DFT results

[PBEsol] ZrPd5Ga (P4/mmm), +2% uniaxial strain along [001]: computed band gap = 0.0 eV
[PBEsol] orthorhombic LaNi4Si (No. 65): computed band gap = 0.0 eV
[LDA] C4H3BrN2 (P21/c), at 2 GPa: computed band gap = 2.7 eV
[SCAN] tetragonal Al2AsGaP2 (No. 107), (110) plane strained biaxially by +1.5%: computed band gap = 0.0 eV
[HSE06] YGa5AlN7 (R3m): computed band gap = 1.8 eV
[r2SCAN] Ti3Nb3CN5 (P3m1), on the lattice of Ti3Cr3CN5: computed band gap = 0.0 eV
[HSE06] tetragonal N4UW (No. 123), (001) plane strained biaxially by +1.5%: computed band gap = 0.0 eV
[HSE06] tetragonal Pd2W3 (No. 139), (110) plane strained biaxially by +3%: computed band gap = 0.0 eV
[HSE06] Zr2Ti2Mo3N7 (R3m): computed band gap = 0.0 eV
[LAK] PbN3Cl (P21/m): computed band gap = 3.4 eV
[r2SCAN] trigonal BiFrKNa (No. 164), lattice fixed to that of FrKNaSb: computed band gap = 0.3 eV
[HSE06] Zr2AgAuCd4 (Amm2), on the lattice of Zr2AgAuZn4: computed band gap = 0.0 eV
[HSEsol+SOC] CsRhS2 (R3m): computed band gap = 2.2 eV
[HSE06] CsRbSn2O3 (R-3m): computed band gap = 1.8 eV
[SCAN] monoclinic MgN2O8Sn (No. 12): computed band gap = 2.9 eV
[PBEsol] Mn2CuPb (F-43m): computed band gap = 0.0 eV